r2SCAN predicts that one impact of a neutral 5 eV F atom on HfO2(-111) (monoclinic, fluorinated, 18.3 F/nm²) (0° incidence (along the normal), aimed 0.1 Å from the top Hf atom, passing an F 1.8 Å above the top at 0.54 Å and an Hf at the top at 0.10 Å, slab temperature 0 K, at the time the force on the projectile peaks) (remark: not checked against measurements; one trajectory, not a mean) has a potential energy relative to the slab at rest and the projectile at infinity of 2.34 eV.
r2SCAN+rVV10 on r2SCAN geometries gives one impact of a neutral 50 eV Ar atom on dimerized Si(100) (2×1) with a single Br chemisorbed on every dimer atom (0° incidence (along the normal), aimed 0.1 Å from the top Si atom, passing an Br 2.1 Å above the top at 0.77 Å and an Si at the top at 0.10 Å, slab temperature 0 K, at the time the force on the projectile peaks) (remark: not checked against measurements; one trajectory, not a mean) a potential energy relative to the slab at rest and the projectile at infinity of 25.64 eV.
r2SCAN+rVV10 on r2SCAN geometries predicts that one impact of a neutral 50 eV Ar atom on α-quartz SiO2(0001) with 9.7 geminal silanols per nm² (incident along the normal, aimed at a point 0.1 Å from the highest Si atom, on a line that passes 1.36 Å from O at the top and 1.42 Å from O 0.2 Å below the top, slab at 0 K, at the moment of the greatest force on the projectile) (remark: not checked against measurements; one trajectory, not a mean) has a potential energy relative to the slab at rest and the projectile at infinity of 22.74 eV.